Crystal	Symmetry	System	expt.	Method	Remark	Result
tetragonal W7Ge	P4/nmm	-	-	r2SCAN	-	⟨γ⟩_Wulff 2.15 J/m2; proportion of the equilibrium particle surface occupied by the dominant facet type 54 %; degree of flatness of the equilibrium particle shape 2.44; elongation ratio of the Wulff shape 1; Wulff shape sphericity Ψ 0.78; E_form (5 nm NP) 0.355 eV atom⁻¹
orthorhombic CsRbNa2ZrO4	Ima2	-	-	r²SCAN+rVV10	-	⟨γ⟩_Wulff 0.52 J/m2; degree of flatness of the equilibrium particle shape 1.21
triclinic RbLiCa2I6	P-1	-	-	r²SCAN+rVV10	-	⟨γ⟩_Wulff 0.17 J/m2; proportion of the equilibrium particle surface occupied by the dominant facet type 47 %; degree of flatness of the equilibrium particle shape 2.21; elongation ratio of the Wulff shape 1.05; Wulff shape sphericity Ψ 0.81; E_form (5 nm NP) -1.633 eV atom⁻¹
tetragonal La2GeTe	P42/mmc	face: (0 0 1)	-	r²SCAN+rVV10	-	⟨γ⟩_Wulff 0.70 J/m2; proportion of the equilibrium particle surface occupied by the dominant facet type 55 %; degree of flatness of the equilibrium particle shape 1; elongation ratio of the Wulff shape 1; Wulff shape sphericity Ψ 0.83; E_form (5 nm NP) -1.272 eV atom⁻¹
cubic Ba4Sb3	I-43d	face: (1 0 0)	-	r²SCAN+rVV10	with most of the surface rearranged	⟨γ⟩_Wulff 0.52 J/m2; degree of flatness of the equilibrium particle shape 1; elongation ratio of the Wulff shape 1; E_form (5 nm NP) -1.110 eV atom⁻¹
trigonal NiRu4Cu3H2	P3m1	-	-	r2SCAN	-	⟨γ⟩_Wulff 0.56 J/m2; proportion of the equilibrium particle surface occupied by the dominant facet type 82 %; degree of flatness of the equilibrium particle shape 8.21; elongation ratio of the Wulff shape 1; Wulff shape sphericity Ψ 0.48
Ti2PdSn	I4/mmm	-	-	r2SCAN	-	⟨γ⟩_Wulff 1.51 J/m2; degree of flatness of the equilibrium particle shape 1; elongation ratio of the Wulff shape 1.14; Wulff shape sphericity Ψ 0.92; E_form (5 nm NP) -0.310 eV atom⁻¹
La2Ta2O7Cl2	P42/m	-	-	r2SCAN	-	⟨γ⟩_Wulff 0.40 J/m2; proportion of the equilibrium particle surface occupied by the dominant facet type 80 %; degree of flatness of the equilibrium particle shape 1; elongation ratio of the Wulff shape 2.37; Wulff shape sphericity Ψ 0.78; E_form (5 nm NP) -3.185 eV atom⁻¹
rhombohedral TiMo6S14Cl12	R-3m	-	-	r²SCAN+D4	-	⟨γ⟩_Wulff 0.19 J/m2; proportion of the equilibrium particle surface occupied by the dominant facet type 50 %; degree of flatness of the equilibrium particle shape 1.83; elongation ratio of the Wulff shape 1; E_form (5 nm NP) -0.972 eV atom⁻¹
hexagonal RbAl6Si2F27	P-6m2	-	-	r2SCAN	-	⟨γ⟩_Wulff 0.30 J/m2; proportion of the equilibrium particle surface occupied by the dominant facet type 62 %; degree of flatness of the equilibrium particle shape 3.03; elongation ratio of the Wulff shape 1; Wulff shape sphericity Ψ 0.71; E_form (5 nm NP) -3.628 eV atom⁻¹
trirutile-type Al2TeO6	-	face: (0 0 1)	-	r2SCAN	-	⟨γ⟩_Wulff 1.57 J/m2; degree of flatness of the equilibrium particle shape 1; elongation ratio of the Wulff shape 1.33; Wulff shape sphericity Ψ 0.90; E_form (5 nm NP) -2.254 eV atom⁻¹; area fraction of {001} facets in the Wulff shape 8 %
cubic In4SnTe4	Pa-3	-	-	r²SCAN+rVV10	-	⟨γ⟩_Wulff 0.50 J/m2; proportion of the equilibrium particle surface occupied by the dominant facet type 41 %; degree of flatness of the equilibrium particle shape 1; elongation ratio of the Wulff shape 1; Wulff shape sphericity Ψ 0.96; E_form (5 nm NP) -0.243 eV atom⁻¹
orthorhombic Y2Pd	Pnma	-	-	r2SCAN	-	⟨γ⟩_Wulff 1.13 J/m2; proportion of the equilibrium particle surface occupied by the dominant facet type 26 %; degree of flatness of the equilibrium particle shape 1.02; elongation ratio of the Wulff shape 1.04; Wulff shape sphericity Ψ 0.96; E_form (5 nm NP) -0.398 eV atom⁻¹
monoclinic Rb2BeSiTe2Se2	C2/c	-	-	PBEsol	-	⟨γ⟩_Wulff 0.15 J/m2; proportion of the equilibrium particle surface occupied by the dominant facet type 46 %; degree of flatness of the equilibrium particle shape 1.05; elongation ratio of the Wulff shape 3.66; Wulff shape sphericity Ψ 0.76; E_form (5 nm NP) -0.692 eV atom⁻¹
Pt	P63/mmc	-	Pt (Fm-3m): mean surface energy = 2.28 J/m² (at the melting point)	r2SCAN	-	⟨γ⟩_Wulff 1.71 J/m2; proportion of the equilibrium particle surface occupied by the dominant facet type 31 %; degree of flatness of the equilibrium particle shape 1.02; elongation ratio of the Wulff shape 1; Wulff shape sphericity Ψ 0.94; E_form (5 nm NP) 0.243 eV atom⁻¹
BaAg2SiTe4	I-42m	face: (0 0 1)	-	r²SCAN+rVV10	-	⟨γ⟩_Wulff 0.39 J/m2; proportion of the equilibrium particle surface occupied by the dominant facet type 37 %; degree of flatness of the equilibrium particle shape 1; elongation ratio of the Wulff shape 1.08; Wulff shape sphericity Ψ 0.91; E_form (5 nm NP) -0.509 eV atom⁻¹
tetragonal CsOs16Si14Sb2	P4/mmm	-	-	r2SCAN	-	⟨γ⟩_Wulff 0.61 J/m2; proportion of the equilibrium particle surface occupied by the dominant facet type 77 %; degree of flatness of the equilibrium particle shape 6.5; elongation ratio of the Wulff shape 1; Wulff shape sphericity Ψ 0.54; E_form (5 nm NP) -0.172 eV atom⁻¹
Y2TaAlC2	P63/mmc	-	-	r2SCAN	-	⟨γ⟩_Wulff 1.28 J/m2; degree of flatness of the equilibrium particle shape 1; elongation ratio of the Wulff shape 1.23; E_form (5 nm NP) -0.330 eV atom⁻¹
TbLu3Br6	P2/m	-	-	r²SCAN+rVV10	-	⟨γ⟩_Wulff 0.17 J/m2; proportion of the equilibrium particle surface occupied by the dominant facet type 39 %; degree of flatness of the equilibrium particle shape 1.1; elongation ratio of the Wulff shape 5.79; Wulff shape sphericity Ψ 0.66; E_form (5 nm NP) -1.589 eV atom⁻¹
cubic Sr4Sb6O19	I23	-	-	r2SCAN	with most of the surface rearranged	⟨γ⟩_Wulff 1.29 J/m2; degree of flatness of the equilibrium particle shape 1; elongation ratio of the Wulff shape 1; Wulff shape sphericity Ψ 0.96; E_form (5 nm NP) -2.001 eV atom⁻¹
hexagonal Zr2TaPbC2	P63/mmc	-	-	r2SCAN	-	⟨γ⟩_Wulff 1.64 J/m2; proportion of the equilibrium particle surface occupied by the dominant facet type 27 %; degree of flatness of the equilibrium particle shape 1.13; elongation ratio of the Wulff shape 1; Wulff shape sphericity Ψ 0.93; E_form (5 nm NP) -0.553 eV atom⁻¹
scheelite-type calcium molybdate	I41/a	-	-	r²SCAN+U	-	⟨γ⟩_Wulff 0.64 J/m2; proportion of the equilibrium particle surface occupied by the dominant facet type 40 %; degree of flatness of the equilibrium particle shape 1.17; elongation ratio of the Wulff shape 1; Wulff shape sphericity Ψ 0.94; E_form (5 nm NP) -2.596 eV atom⁻¹
CuRh2Te4	Fd-3m	-	-	r²SCAN+rVV10	-	⟨γ⟩_Wulff 0.88 J/m2; degree of flatness of the equilibrium particle shape 1; elongation ratio of the Wulff shape 1; Wulff shape sphericity Ψ 0.98; E_form (5 nm NP) -0.234 eV atom⁻¹
orthorhombic Zr3Ga2Ge3Te	Pmmn	-	-	r2SCAN	-	⟨γ⟩_Wulff 0.31 J/m2; proportion of the equilibrium particle surface occupied by the dominant facet type 84 %; degree of flatness of the equilibrium particle shape 9.18; elongation ratio of the Wulff shape 1.16; Wulff shape sphericity Ψ 0.44
orthorhombic bismuth selenide (Bi2Se3)	Cmcm	-	-	r²SCAN+rVV10	-	⟨γ⟩_Wulff 0.29 J/m2; proportion of the equilibrium particle surface occupied by the dominant facet type 52 %; degree of flatness of the equilibrium particle shape 2.05; elongation ratio of the Wulff shape 1.58; Wulff shape sphericity Ψ 0.75; E_form (5 nm NP) -0.322 eV atom⁻¹
TlCaAl3Si5O16	P-1	-	-	r²SCAN+rVV10	-	⟨γ⟩_Wulff 0.57 J/m2; proportion of the equilibrium particle surface occupied by the dominant facet type 65 %; degree of flatness of the equilibrium particle shape 3.66; elongation ratio of the Wulff shape 1.24; Wulff shape sphericity Ψ 0.66; E_form (5 nm NP) -2.980 eV atom⁻¹
LiLaO2	P21/c	-	-	r2SCAN	-	⟨γ⟩_Wulff 0.83 J/m2; proportion of the equilibrium particle surface occupied by the dominant facet type 33 %; degree of flatness of the equilibrium particle shape 1.02; elongation ratio of the Wulff shape 1.07; Wulff shape sphericity Ψ 0.91; E_form (5 nm NP) -2.945 eV atom⁻¹
LaInTe2	R-3m	-	-	r²SCAN+rVV10	-	⟨γ⟩_Wulff 0.37 J/m2; proportion of the equilibrium particle surface occupied by the dominant facet type 44 %; degree of flatness of the equilibrium particle shape 1.78; elongation ratio of the Wulff shape 1; Wulff shape sphericity Ψ 0.85; E_form (5 nm NP) -1.097 eV atom⁻¹
Ba3YPd4	P21/m	-	-	r2SCAN	-	⟨γ⟩_Wulff 0.44 J/m2; proportion of the equilibrium particle surface occupied by the dominant facet type 46 %; degree of flatness of the equilibrium particle shape 1.72; elongation ratio of the Wulff shape 1.13; Wulff shape sphericity Ψ 0.84; E_form (5 nm NP) -0.510 eV atom⁻¹
Ta3Sb	Pm-3n	-	-	r2SCAN	-	⟨γ⟩_Wulff 2.09 J/m2; degree of flatness of the equilibrium particle shape 1; elongation ratio of the Wulff shape 1; Wulff shape sphericity Ψ 0.98; E_form (5 nm NP) 0.129 eV atom⁻¹
tetragonal CsScReIr4As2	P4/mmm	-	-	r2SCAN	-	⟨γ⟩_Wulff 0.66 J/m2; proportion of the equilibrium particle surface occupied by the dominant facet type 56 %; degree of flatness of the equilibrium particle shape 3.33; elongation ratio of the Wulff shape 1; Wulff shape sphericity Ψ 0.74; E_form (5 nm NP) -0.311 eV atom⁻¹
Mg2Hf2C	P-3m1	face: (0 0 1)	-	r2SCAN	-	⟨γ⟩_Wulff 1.33 J/m2; proportion of the equilibrium particle surface occupied by the dominant facet type 36 %; degree of flatness of the equilibrium particle shape 1.6; elongation ratio of the Wulff shape 1; Wulff shape sphericity Ψ 0.88; E_form (5 nm NP) -0.236 eV atom⁻¹